At the hybrid DFT (HSE06) level, the (Na_{Mg}–V_{Mg}) defect complex in MgO (charge +1, spin 2, about C2v symmetry, nucleus: O with 5 Mg at 2.12 to 2.23 Å, 2.91 Å from the atom with the most spin, mean of 2 alike) shows a principal component of A(¹⁷O) with the smallest absolute value of 16.2 MHz, a ¹⁷O principal hyperfine coupling constant (middle by magnitude) of 17.4 MHz, an oxygen-17 hyperfine interaction tensor eigenvalue farthest from zero of -67.2 MHz and a core spin-polarisation contribution to A_iso(¹⁷O) of 23.9 MHz.
According to hybrid DFT (HSE06), C on Al's site next to C on O's site in α-Al2O3 (R-3c) (charge 0, spin 1/2, about C1 symmetry, nucleus: O with 4 Al at 1.83 to 2.00 Å, 2.6 Å from the atom with the most spin) has a principal component of A(¹⁷O) with the smallest absolute value of -21.6 MHz, a ¹⁷O principal hyperfine coupling constant (middle by magnitude) of -21.7 MHz, an oxygen-17 hyperfine interaction tensor eigenvalue farthest from zero of -48.8 MHz and a core spin-polarisation contribution to A_iso(¹⁷O) of 6.93 MHz.